With r²SCAN, we obtain for the perfect 0° (screw) dislocation in gallium(III) phosphide (F-43m) (Burgers vector 1/2⟨110⟩, line along ⟨110⟩, core structure: glide set, reconstructed with a double period, dipole array with cores 19 Å apart) (remark: the same calculation in HSE06 missed its lab check) an energy of the highest occupied state above the bulk valence band maximum, for a bulk band gap of 1.85 eV of 0.16 eV and a lowest unoccupied level relative to the bulk VBM (bulk band gap 1.85 eV) of 1.38 eV. With RPBE//rev-vdW-DF2, we obtain for Ni(CH3N(CH3)CH2CHN(CH3)CH3)Cl2(ad) → NiCl2(ad) + CH3N(CH3)CH2CHN(CH3)CH3(ad) on NiAl(110) (Al/Ni termination) (remark: the barrier may be far too high, as the path may not begin at the reactant's lowest pose) an Ea from the adsorbed reactant of 0.82 eV. Calculations on an O atom (bonded to 3 Zn; to 1 In and 3 Zn without the defect; 2.94 Å from the defect) at an O vacancy holding one H (charge +1; as H on metal; the missing O was bonded to 1 In and 2 Zn; nearest metals Zn at 1.9 Å, In at 2.0 Å, Zn at 2.0 Å, In at 3.2 Å and Zn at 3.3 Å) in amorphous indium zinc oxide with an atomic In:Zn ratio of 1:2 with LAK on r2SCAN geometries (remark: such values missed their lab check; a learned potential made the glass) yield a NQCC C_Q for ¹⁷O of 3.31 MHz. Calculations on rhodium(III) iodide (C2/m) with RPBE//rev-vdW-DF2 (remark: not checked against measurements) yield a Gf at 200 °C vs. solid Rh and I2 gas at 1 bar (harmonic) of 0.067 eV atom⁻¹, a Gf at 300 °C vs. solid Rh and I2 gas at 1 bar (harmonic) of 0.129 eV atom⁻¹ and a Gf at 400 °C vs. solid Rh and I2 gas at 1 bar (harmonic) of 0.190 eV atom⁻¹. With r²SCAN, we obtain for an In atom (with a share of the trapped electrons; neighbours O at 2.08, 2.14 and 2.16 Å; nearest metal In at 2.73 Å; 2.53 Å from the defect) at interstitial H (charge -1; as a hydroxyl; nearest metals Ga at 2.3 Å, In at 2.5 Å, In at 2.8 Å, In at 3.1 Å and In at 3.4 Å) in amorphous indium gallium oxide with an atomic In:Ga ratio of 1:1 (remark: not checked against measurements; a learned potential made the glass; metals trap two of the electrons, and in HSE06 such forms are almost never as stable as charge +1; includes a lasting rearrangement of the glass; without the cell's charged background, about 0.2 eV higher per unit of positive charge; with the core hole its sign may differ) an In 1s XPS binding energy shift (initial-state approximation) referenced to the mean of all In sites in the defect-free film of -0.33 eV and an initial-state In 1s core-level binding energy shift relative to the same atom in the defect-free structure of 0.16 eV. With ωB97M-V//ωB97X-D3(BJ), we obtain for gaseous SrBr (name: strontium monobromide) a Sr 5s component of the MO hosting the attached electron after geometry relaxation of the anion of 87 %, a proportion of the added electron's orbital lying outside the occupied shells of the free atoms at the optimized anion geometry of 9 % and an rms radius of the added electron's orbital at the anion equilibrium geometry of 2.9 Å. Calculations on zirconium trichloride (P6_3/mcm) with RPBE//rev-vdW-DF2 (remark: not checked against measurements; has imaginary modes; open d shells are described poorly without a U) yield a Gf at 200 °C vs. solid Zr and Cl2 gas at 1 bar (harmonic) of -1.401 eV atom⁻¹, a Gf at 300 °C vs. solid Zr and Cl2 gas at 1 bar (harmonic) of -1.344 eV atom⁻¹ and a Gf at 400 °C vs. solid Zr and Cl2 gas at 1 bar (harmonic) of -1.288 eV atom⁻¹. With LDA, we obtain for tetragonal (P42/nmc) ZrO2 with Ga on 12.5% of the cation sites and F on 6.25% of the anion sites (stress-free, one quasi-random Zr28Ga4O60F4 cell) (remark: not checked against measurements; the tetragonal cell is distorted, and is tetragonal only on average) an average ion-clamped dielectric constant ε∞ of 5.24. Calculations on an antiparallel bilayer of GaSe-type AlTe on InSe sliding from AbbA BaaB to AbbA CbbC stacking (stacking written from the bottom layer up, anion sites capitalized, lattice mismatch fully accommodated by strain) with r2SCAN+rVV10 (remark: not checked against measurements) yield a lattice constant of 4.042 Å, a biaxial lattice strain on InSe of 0.93 %, a biaxial strain of the GaSe-type AlTe layer of -0.86 %, an electrostatic potential step change (top − bottom, in vacuum) of 4.3 mV, a switchable 2D sheet polarization (half the size of the change in dipole per area normal to the plane) of 0.019 pC/m and an interlayer binding energy (in AbbA BaaB stacking) of 14.41 meV/Å². With r2SCAN+rVV10, we obtain for the etch step ClF3(g) → ClF2 (near the surface, with no covalent bond to it) + F (on 1 S), where the ClF2 is held as an anion (ClF3 breaking its Cl-F bond) on monolayer MoS2 (surface area of 1.40 nm² per cell) (remark: not checked against measurements) an activation energy from the adsorbed state of 0.39 eV, a transition-state energy relative to the separated reactants of 0.03 eV, an Eb,rev of 0.44 eV and a maximum energy climb along the reaction path, from any state to a later one of 0.39 eV. Calculations on a regular Al-O bond near the interface of Al2O3 on Al0.25Ga0.75N(0001) (1.6 Å into the amorphous Al2O3 from interface 1, the Ga face, (0001), of Al0.25Ga0.75N against Al2O3, total charge 0, reaction: among the atoms of Al-O + H2O, a step that breaks Ga-O, O-Al, O-Al, Al-O and O-H and forms Ga-O, Al-O, O-H, O-Al, Al-O, Al-O and Al-O) with r2SCAN+rVV10 (remark: one path at one site in one model; not checked against measurements) yield an energy change from the isolated neutral site and gaseous H2O to the initial state of 1.07 eV and a FS energy referenced to the separated reactants, neutral site and gas-phase H2O of 0.42 eV. With r2SCAN+rVV10, we obtain for the reaction O-H* + AlMe2(OiPr) → O-AlMe2* + iPrOH (AlMe2(OiPr) = isopropoxodimethylaluminium) on SiOCH, modeled as methylated amorphous SiO2 with 2.8 Si-CH3 and 1.4 OH per nm² (A = 1.45 nm² per cell) (remark: not checked against measurements; one patch of a glass that a learned potential made; the slab may have a lower form) a reaction energy to the adsorbed products, relative to the separated reactants of -2.03 eV, a ΔE_rxn (separated reactants → separated products) of -0.56 eV and a by-product desorption energy of 1.47 eV.